Calculations on the etch step (*O)3SiF + HF(g) → (*O)2SiF2 + *OH (HF breaking the Si-O back bond; biaxially strained by -4%) on low-cristobalite SiO<sub>2</sub>(101) carrying 4.9 single silanol (≡Si–OH) sites per nm² (1.50 nm² slab model) with HSE06-D3(BJ)//r2SCAN+rVV10 (remark: not checked against measurements) yield a pre-reaction adsorption energy (negative = favorable) of -0.64 eV, a relative energy of the product (separated reactants = 0) of 0.30 eV and an energy change on forming the product from the separated reactants at the most favourable site identified of -0.36 eV.

Calculations on the etch step (*Ge)3GeBr + H(g) → (*Ge)2GeHBr + *Ge• (H• breaking the Ge-Ge back bond) on Ge(111), with one Br on each top Ge atom (1.25 nm² cell) with HSE06-D3(BJ)//r2SCAN+rVV10 (remark: not checked against measurements) yield a pre-reaction adsorption energy (negative = favorable) of -0.03 eV.

Calculations on the reaction Si3H8(g) → SiH(SiH3)2* + H* (dissociative adsorption) at facing atoms of two dimer rows (bare Si and bare Si) on clean Si(001)-2×1 (2.36 nm² cell) with RPBE//r2SCAN+rVV10 (remark: not checked against measurements) yield an adsorption energy prior to reaction (negative values indicate binding) of 0.18 eV.

With rev-vdW-DF2//r2SCAN+rVV10, we obtain for the etch step CF4(g) → CF2 (on 1 N) + 2 F (each on 1 Si), with the surface's Si-N formed (CF4 breaking its C-F bond) on bare (0001) face of beta-phase Si<sub>3</sub>N<sub>4</sub> (A = 1.50 nm² per surface cell) (remark: not checked against measurements; the surface is metastable, as it has a lower form) a pre-reaction adsorption energy, negative for a bound state of -0.23 eV and an energy of reaction, separated reactants to product of -4.71 eV.

Calculations on the reaction O-AlMeCl* + H2O2 → O-AlCl(OMe)* + H2O (oxidant's insertion; following O-H* + AlMe2Cl → O-AlMeCl* + CH4; the grafted Al is bonded to one O and two OH of the surface) on (0001) surface of α-Al<sub>2</sub>O<sub>3</sub>, hydroxylated with 15.3 bridging OH per nm² (lateral cell size 1.37 nm²) with RPBE//r2SCAN+rVV10 (remark: not checked against measurements) yield an adsorption energy prior to reaction (negative values indicate binding) of -0.08 eV, a net energy change from isolated reactants to isolated products of -3.83 eV, a reaction energy from isolated reactants to adsorbed products (before desorption) of -4.04 eV and a volatile by-product desorption energy of 0.21 eV.